Simulation summary

formula & symmetry & system & experiment & method & remark & result \\
\hline
HfPtSe$_4$ & C2/m, monoclinic & +1% biaxial strain in the (100) plane & - & HSEsol & - & calculated smallest direct gap 1.161 eV \\
hexagonal Co$_2$Ge & - & - & - & r²SCAN & - & density of states within about 0.2 eV of the Fermi level 0.897 states/eV per atom \\
TaMoSe$_4$ & P-6m2, hexagonal & +1% biaxial strain in the (0001) plane & - & PBE+D3(BJ) & - & density of states within about 0.2 eV of the Fermi level 0.428 states/eV per atom; energy relative to the unstrained cell 2.489 meV/atom; mean in-plane stress, positive in tension 2.025 GPa \\
InBSb$_2$ & R3m, rhombohedral & - & - & PET-OMat-S (machine-learned potential) & without LO-TO splitting & top optical phonon 491 cm-1 \\
CdHg$_2$ZnS$_4$ & Cm, monoclinic & - & - & GGA-PBE & - & shortest distance from S to its first shell of neighbours 2.357 Å; longest distance from S to its first shell of neighbours 2.618 Å \\
ζ-FeZn$_{13}$ & - & +3% shear strain between [100] and [010] & - & WC & - & calculated band gap 0.00 eV \\
YRuB & P-62m, hexagonal & on the lattice of ScRuB & - & GGA-PBE & doubtful & density of states within about 0.2 eV of the Fermi level 0.696 states/eV per atom \\
ZrTa2VN4 & Cmmm & at 3 GPa & - & r²SCAN & - & volume 10.4 Å³/atom \\
MgCd$_2$SnO$_4$ & Amm2, orthorhombic & - & - & MACE-MPA-0 (machine-learned potential) & - & energy of formation -1.48 eV/atom \\
δ′-NbN & P63/mmc & +3% biaxial strain in the (0001) plane & - & GGA-PBEsol & without LO-TO splitting & top optical phonon 636 cm-1 \\
CaB$_2$SnO$_6$ & R-3, rhombohedral & at 12 GPa & - & HSE06@PBE & - & calculated band gap 6.48 eV \\
MgGeN$_2$ & R3m, rhombohedral & - & - & MACE-MPA-0 (machine-learned potential) & - & volume 12.5 Å³/atom \\
Co$_3$PdNi$_3$ & R3, rhombohedral & - & - & AM05 & - & density of states within about 0.2 eV of the Fermi level 1.037 states/eV per atom; spin polarisation near the Fermi level -72.21 %; largest spin moment on one atom 1.798 μB \\
β-Ge$_3$N$_4$ & - & - & a = 8.038, c = 3.074 Å (β); Ge3N4 (rhombohedral, R-3): density = 5.25 g/cm³ (pycnometry) & r²SCAN & - & lattice constant a 8.051 Å; lattice constant c 3.083 Å; density 5.256 g/cm³; mean distance to the nearest neighbour 1.836 Å \\
LiCd2 & P6/mmm & - & - & PET-OMat-S (machine-learned potential) & - & lowest optical phonon at the zone centre (negative if imaginary) -25.67 cm⁻¹ \\
ScAg$_2$ & I4/mmm, tetragonal & - & - & GGA-PBEsol & without LO-TO splitting & top optical phonon 220 cm-1 \\